* In-Ga-Zn oxide (amorphous, 1:1:2 metal atomic ratio), Zn atom (bonded to 4 O at 1.95 to 2.08 Å), quenched, defect-free, sample ID 5: HSE06 on r2SCAN geometries (remark: such values missed their lab check; a learned potential made the glass) electric quadrupole interaction constant C_Q(⁶⁷Zn) -21.1 MHz
* In-Ga-Zn oxide (amorphous, 4:1:1 metal atomic ratio), Zn atom (bonded to 4 O; 3.16 Å from the defect) at interstitial H (charge -1; as H on metal; nearest metals In at 1.9 Å, In at 2.2 Å, In at 2.5 Å, In at 2.6 Å and Zn at 3.2 Å): r2SCAN (remark: such values missed their lab check; a learned potential made the glass; usually not the lowest form at this charge; includes a lasting rearrangement of the glass) electric quadrupole interaction constant C_Q(⁶⁷Zn) 7.7 MHz, asymmetry parameter of the nuclear quadrupole interaction 0.84